tetragonal Cs₄TiS₄ (space group P4₂/nmc, tetragonal) / r2SCAN+rVV10 / E(VB) − E(VB−1): 0.00 eV
triclinic BaCl₄ (space group P1̄, triclinic) / r2SCAN+rVV10 / E(VB) − E(VB−1): 0.12 eV
orthorhombic Rb₂CaCdSb₂ (space group Ibam, orthorhombic) / r2SCAN+rVV10 / E(VB) − E(VB−1): 0.01 eV
weberite-type Sm₃TaO₇ (space group C222₁, orthorhombic) / DFT (r2SCAN) / E(VB) − E(VB−1): 0.03 eV
monoclinic Tl₂Mg₂US₆ (space group C2/m, monoclinic) / r2SCAN+rVV10 / E(VB) − E(VB−1): 0.02 eV
hexagonal BaAgP (space group P6̄m2, hexagonal) / r2SCAN+rVV10 / E(VB) − E(VB−1): 0.00 eV
rhombohedral TlCaSCl (space group R3m, rhombohedral) / r2SCAN+rVV10 / E(VB) − E(VB−1): 0.47 eV
orthorhombic Cs₅NbO₄F₂ (space group Amm2, orthorhombic) / r2SCAN+rVV10 / E(VB) − E(VB−1): 0.00 eV
rhombohedral Ba₃(AsO₄)₂ (space group R3̄m, rhombohedral) / DFT (r2SCAN) / E(VB) − E(VB−1): 0.00 eV
tetragonal AgGaI₄ (space group I4̄, tetragonal) / r2SCAN+rVV10 / E(VB) − E(VB−1): 0.00 eV
orthorhombic (NO₂)PF₆ (space group Cmmm, orthorhombic) / r2SCAN+rVV10 / E(VB) − E(VB−1): 0.00 eV
tetragonal Zn₄TeSe₂S (space group I4̄2m, tetragonal) / DFT (r2SCAN) / E(VB) − E(VB−1): 0.01 eV
C21H19N3O4 (space group P1) / r2SCAN+rVV10 / E(VB) − E(VB−1): 0.16 eV
Sr4HfN4 (space group P-1) / DFT (r2SCAN) / E(VB) − E(VB−1): 0.11 eV
SrLaReN4 (space group P21/m) / DFT (r2SCAN) / E(VB) − E(VB−1): 0.02 eV
monoclinic Li₃Tb₂HoSe₆ (space group C2/m, monoclinic) / DFT (r2SCAN) / E(VB) − E(VB−1): 0.02 eV